the aqueous cleavage of the Sc-N bond of ScCl2(H2O)-NHSc(OH)2(H2O) (a cluster model of ScN) by HF with H3O⁺, 3 further explicit waters, etchant at 1 mol/L, its parts already together, a path on which the metal first binds the new group by ωB97M-V/C-PCM//B3LYP-D4 (remark: this method missed its lab check; the change with temperature is unreliable; a structure keeps a stray imaginary mode; rough, as its top isn't a saddle; the metal has fewer neighbors than in many solids, so may react far more easily than its film; the metal may hold too few waters; ωB97M-V's barriers on metals are below measured ones; forms with a further bridge, which can be much lower, were left out) → log10 of the pseudo-first-order Eyring rate constant per bond in s⁻¹ at 80 °C and 1 mol/L preassociated etchant 1.4
HF-induced splitting of Si(OH)$_{3}$-OSi(OH)$_{3}$ (SiO$_{2}$ model cluster) at its Si–O bond under aqueous conditions, 6 additional explicit water molecules, 1 M etchant, associative mechanism by r2SCAN-D4/SMD//B3LYP-D4 (remark: this method missed its lab check; the change with temperature is unreliable) → log₁₀(k$_{TST}$/s⁻¹) per bond (80 °C, [etchant] = 1 M) 6.1
oxidation of the Al–As bond in the AlAs cluster model AlCl2(H2O)-AsH2 by H2O2 in aqueous solution, 1 M etchant, +3 explicit H2O, multi-step oxidation by r2SCAN-D4/SMD//B3LYP-D4 (remark: this method missed its lab check; the change with temperature is unreliable; B3LYP-D4 and ωB97M-V disagree, so the saddle may be misplaced; the metal has fewer neighbors than in many solids, so may react far more easily than its film; the metal may hold too few waters; ωB97M-V's barriers on metals are below measured ones) → log₁₀(k$_{TST}$/s⁻¹) per bond (80 °C, [etchant] = 1 M) 7.2
the aqueous cleavage of the Si-Si bond of SiH2-Si on an edge of a ten-atom cage cut from silicon and capped with H, as on a (100) face (a cluster model of silicon) by HF with H3O⁺, 3 further explicit waters, etchant at 1 mol/L, its parts already together, direct path with no adduct by LC-ωPBE-D3(BJ)/SMD//B3LYP-D4 (remark: this method missed its lab check; the change with temperature is unreliable) → log10 of the pseudo-first-order Eyring rate constant per bond in s⁻¹ at 80 °C and 1 mol/L preassociated etchant -10.1
acid hydrolysis of the Si–O bond in SiF$_{3}$-OHf(OH)$_{3}$ (hafnium silicate cluster model) with H$_{3}$O⁺ in aqueous solution, 3 additional explicit water molecules, 1 M etchant, associative mechanism by ωB97M-V/C-PCM//B3LYP-D4 (remark: this method missed its lab check; the change with temperature is unreliable; the metal has fewer neighbors than in many solids, so may react far more easily than its film; the metal may hold too few waters; forms with a further bridge, which can be much lower, were left out) → log₁₀(k$_{TST}$/s⁻¹) per bond (80 °C, [etchant] = 1 M) 3.8, log₁₀(k$_{TST}$/s⁻¹) per bond (160 °C, [etchant] = 1 M) 5.3
Si-C bond rupture in the SiF$_{3}$-CH$_{2}$Cl model cluster by HF$_{2}$⁻(aq), representing a pristine or plasma-processed low-k film, 3 additional explicit water molecules, 1 M etchant, associative mechanism by PBE0-D3(BJ)/SMD//B3LYP-D4 (remark: this method missed its lab check; the change with temperature is unreliable) → log₁₀(k$_{TST}$/s⁻¹) per bond (80 °C, [etchant] = 1 M) -0.9
the aqueous cleavage of the Cd-Se bond of Cd(OH)(H2O)2-SeH (a cluster model of CdSe) by HBr, 3 further explicit waters, etchant at 1 mol/L, its parts already together, a path on which the metal first binds the new group by PBE0-D3(BJ)/SMD//B3LYP-D4 (remark: this method missed its lab check; the change with temperature is unreliable; the metal has fewer neighbors than in many solids, so may react far more easily than its film; the metal may hold too few waters; ωB97M-V's barriers on metals are below measured ones) → log10 of the pseudo-first-order Eyring rate constant per bond in s⁻¹ at 80 °C and 1 mol/L preassociated etchant 4.0
the aqueous cleavage of the Si-O bond of Si(OH)3-OAl(OH)3⁻ (a cluster model of a silicate of Al) by F⁻, 3 further explicit waters, etchant at 1 mol/L, associative path by r2SCAN-D4/SMD//B3LYP-D4 (remark: this method missed its lab check; the change with temperature is unreliable; continuum solvation is poor at so high a charge; the metal has fewer neighbors than in many solids, so may react far more easily than its film; the metal may hold too few waters; forms with a further bridge, which can be much lower, were left out) → log₁₀(k$_{TST}$/s⁻¹) per bond (80 °C, [etchant] = 1 M) -1.1